Simulation summary

* Y5PdAl4 (space group P4/mmm): vdW-DF2 (remark: doubtful: it includes the strain energy of another functional's geometry) energy of formation -0.5 eV/atom
* Ca4MgAg (space group P4/mmm): PBEsol bulk modulus 26 GPa
* Mg2LaInSi (magnesium lanthanum indium silicide) (space group I4mm, no. 107), (100)-oriented surface, 6.6 Å thick film: r2SCAN (remark: doubtful) density of states within about 0.2 eV of the Fermi level 0.693 states/eV per atom
* Ru-Ni-Al compound Ru2NiAl2 (space group I4mm, no. 107): HSE06 calculated band gap 0.0 eV
* Y-Sc-Rh compound YSc2Rh3 (space group P4/mmm, no. 123): r2SCAN lattice constant a 3.270 Å, lattice constant c 9.904 Å
* Ti-Ta-Mo compound TiTa2Mo (space group Immm, no. 71), (010)-oriented surface, 4.6 Å thick film: HISS+SOC density of states within about 0.2 eV of the Fermi level 0.947 states/eV per atom
* Y6RuSb2 (yttrium ruthenium antimonide) (space group P-62m, no. 189), (10-10)-oriented surface, 14.1 Å thick film: HSE06 density of states within about 0.2 eV of the Fermi level 0.626 states/eV per atom
* fluorite-type CoSi2 (space group Fm-3m), Ga substituting for Co, 1 in 8: LDA density of states within about 0.4 eV of the Fermi level 0.245 states/eV per atom
* Fe7Co (space group I4/mmm): MEAM (force field) (remark: without LO-TO splitting) top optical phonon 293 cm-1
* Ca4Al2N (space group I41/amd), (110) surface, 8.5 Å film: r2SCAN+D3(BJ)-ATM surface energy 1.1 J/m2
* Cs2PdS2 (cesium palladium sulfide) (space group Immm, no. 71), (010)-oriented surface, 7.4 Å thick film: r2SCAN ionization energy 3.5 eV
* InB3N4 (space group P3m1, no. 156), (11-20)-oriented surface, 6.9 Å thick film: HSE12s calculated smallest direct gap 1.167 eV
* Co7Cu (space group R-3m), Fe substituting for Co (site 4 of 4), 14.3% Fe: r2SCAN density of states within about 0.4 eV of the Fermi level 0.730 states/eV per atom, spin polarisation near the Fermi level -64.28 %, net spin moment of the cell 13.65 μB, largest spin moment on one atom 2.840 μB
* Sc4In3N7 (scandium indium nitride) (space group Imm2, no. 44), point defect H_i^{0}, periodic cell with 28 atoms: HSE06 (remark: doubtful) net spin moment of the cell 0.000 μB, largest spin moment on one atom 0.000 μB
* La3AuGa3Ge2 (lanthanum gold gallium germanide) (space group P-62m, no. 189), (10-10)-oriented surface, 12.6 Å thick film: HISS density of states within about 0.2 eV of the Fermi level 0.300 states/eV per atom
* Al6P5As (space group C222, no. 21), point defect Zn_Al (next to 1 As and 3 P), substitution level 1/24: HSE06 (remark: doubtful: it includes the strain energy of another functional's geometry) substitution energy 2.1 eV
* aluminum vanadate (space group Fd-3m, no. 227): r2SCAN mean electron mass 2.87 m_e
* InGa4AsSb4 (space group Cm, no. 8), (010)-oriented surface, 8.6 Å thick film: r2SCAN electron affinity 3.9 eV
* CaZn4Al2 (space group I4/mmm), (101) surface, 8.2 Å film: PBEsol work function 4.4 eV
* antifluorite sodium selenide, point defect As_Se, substitution level 1/8: DD-r2SCANH net spin moment of the cell 1 μB, largest spin moment on one atom 0.355 μB
* SnTiO3 (tin titanium oxide) (space group P21/m, no. 11), (010)-oriented surface, 3.7 Å thick film: PBEsol+U electron affinity 2.8 eV
* LaAgIn5 (space group P4/mmm), neutral In interstitial, 28-atom cell, from the pure elements: MS0 (remark: doubtful: it includes the strain energy of another functional's geometry) defect formation energy 0.7 eV
* PrMnGe (space group P4/nmm): PBEsol+SOC net moment 1.4 μB/atom
* ε-Au3In, (001)-oriented surface, 20.5 Å thick film: optB88-vdW work function 4.9 eV